{"formula": "Li2PbGeS4", "sg": "I-42m", "case": "+2.4% uniaxial strain along [001]", "xc": "DFT-r2SCAN", "lowest optical phonon frequency at Γ (imaginary shown as negative) [cm-1]": 12.71, "⟨ε∞⟩": 6.648, "direction-averaged n(0)": 2.578, "Δn (ne − no)": -0.027}
{"formula": "Cd3ZnSTe3", "sg": "R3m", "xc": "DFT-r2SCAN", "lowest optical phonon frequency at Γ (imaginary shown as negative) [cm-1]": 25.03}
{"formula": "BaSm2O3 (barium samarium oxide)", "sg": "P-3m1", "case": "on the lattice of BaLa2O3", "xc": "MACE-MPA-0 (machine-learned potential)", "remark": "without LO-TO splitting", "highest phonon wavenumber at q = 0 (without LO–TO splitting) [cm-1]": 261}
{"formula": "CsRb3Tl2In2Te4", "sg": "Pm", "xc": "DD-r2SCANH", "calculated band-gap energy [eV]": 1.96}